DFT results

1. bond scission of adsorbed CH$_3$CO that gives CH$_3$C* and O* on ruthenium (10$\bar{1}$5): optB88-vdW//rev-vdW-DF2 (remark: not checked against measurements) ΔE of reaction with adsorbates at infinite separation -0.87 eV
2. loss of a C atom from CH$_3$N(C)CH* to the Rh(111) surface, leaving CH$_3$NCH* + C*: rev-vdW-DF2 (remark: not checked against measurements) ΔE of reaction with adsorbates at infinite separation -0.52 eV
3. clean (110) facet of W, reaction HfCp(NMe2)3 → C11H22HfN3* + H* (by C-H scission; HfCp(NMe2)3 = (cyclopentadienyl)tris(dimethylamido)hafnium) at a full inhibitor layer of diethyl sulfide (bound by Et2S → C2H5S* + C2H5*; 2.7 per nm²), less one molecule per cell,, 1.48 nm² surface unit cell: optB88-vdW//r2SCAN+rVV10 (remark: not checked against measurements; the inhibitors move aside, over an unknown barrier) ΔE$_r$ for forming the adsorbed products from the non-interacting reactants -1.36 eV
4. reaction Ti(CH3)Cl3* + Si* → Ti(CH3)Cl2* + SiCl* on Si-terminated C49-TiSi2(021) (axes a < c < b): RPBE//rev-vdW-DF2 (remark: this method puts whole depositions too far uphill; the surface itself rearranges) ΔE of reaction with adsorbates at infinite separation -0.52 eV
5. loss of one H atom from adsorbed BHI2 to the Cu(111) surface, leaving BI2* and H*: RPBE//rev-vdW-DF2 (remark: not checked against measurements) ΔE of reaction with adsorbates at infinite separation -0.41 eV
6. MoCl$_5$* + B* → MoCl$_4$* + BCl* step on the (321) surface of Mo: optB88-vdW//rev-vdW-DF2 (remark: this method puts whole depositions too far uphill) ΔE of reaction with adsorbates at infinite separation -0.44 eV
7. reaction HMe-amd* → Me-amd* + H* on Ir(111), HMe-amd: N,N'-dimethylacetamidine, Me-amd: N,N'-dimethylacetamidinate: RPBE//rev-vdW-DF2 (remark: not checked against measurements) ΔE of reaction with adsorbates at infinite separation -0.44 eV
8. non-crystalline HfO$_2$ with 6.7 surface OH groups per square nanometer, reaction O-H* + Ru(tmm)(CO)3 → O-Ru(CO)3(tmm·H)* (Ru(tmm)(CO)3 = tricarbonyl(trimethylenemethane)ruthenium) at a full inhibitor layer of acetylacetone (enol) (bound by Hacac + OH* → C5H7O2* + H2O; 3.3 per nm²), less one molecule per cell,, 1.19 nm² surface unit cell: r2SCAN+rVV10 (remark: not checked against measurements; one patch of a glass that a learned potential made) ΔE$_r$ for forming the adsorbed products from the non-interacting reactants 0.71 eV
9. Si(100)-(2×1), with one H on each dimer atom, reaction MoCl5 → MoCl4* + Cl* (opening one of the surface's Si-Si bonds), 1.18 nm² cell: r2SCAN+rVV10 (remark: not checked against measurements) ΔE$_r$ for forming the adsorbed products from the non-interacting reactants -0.68 eV
10. dissociation of adsorbed CH$_3$CHC into CH$_2$CHC* and H* on Si-terminated Mo$_3$Si(110): rev-vdW-DF2 (remark: not checked against measurements) ΔE of reaction with adsorbates at infinite separation 0.28 eV
11. reaction Pt(Cp)* → Pt* + (Cp)* on Si-terminated PtSi(011) (axes b < a < c): r2SCAN+rVV10//rev-vdW-DF2 (remark: this method puts whole depositions too far uphill) ΔE of reaction with adsorbates at infinite separation 0.45 eV
12. dissociation of adsorbed SiBrN(CH$_3$)$_2$ into SiN(CH$_3$)$_2$* and Br* on Si-terminated TaSi$_2$(10$\bar{1}$2): optB88-vdW//rev-vdW-DF2 (remark: not checked against measurements) ΔE of reaction with adsorbates at infinite separation -0.15 eV
13. non-crystalline SiO$_2$ with 4.1 surface OH groups per square nanometer, reaction O-H* + MoOF4 → O-MoF4(OH)*, 1.45 nm² surface unit cell: r2SCAN+rVV10 (remark: not checked against measurements; one patch of a glass that a learned potential made; the slab has a lower form) ΔE$_r$ for forming the adsorbed products from the non-interacting reactants -0.40 eV
14. SiI$_2$N(C(CH$_3$)(NCH$_3$))(CH$_3$)* → Me-amd* + SiI$_2$* on the Co/Si-terminated CoSi(100) surface, Me-amd: N,N'-dimethylacetamidinate: r2SCAN+rVV10//rev-vdW-DF2 (remark: not checked against measurements; the slab's lower magnetic state isn't used) ΔE of reaction with adsorbates at infinite separation -0.84 eV
15. uncovered Ge(100)-p(2×2) with buckled surface dimers, reaction HfCl3* → HfCl2* + Cl* (further dissociation; following HfCl4 → HfCl3* + Cl*; the grafted Hf is bonded to two Ge of the surface), surface cell area 1.28 nm²: r2SCAN+rVV10 (remark: not checked against measurements; other bonds change too) reaction energy 0.28 eV
16. reaction Sc(C2H5)Cp2* → Sc(C2H4)Cp2* + H* on Al/Sc-terminated Al3Sc(111): RPBE//rev-vdW-DF2 (remark: this method puts whole depositions too far uphill) ΔE of reaction with adsorbates at infinite separation -0.53 eV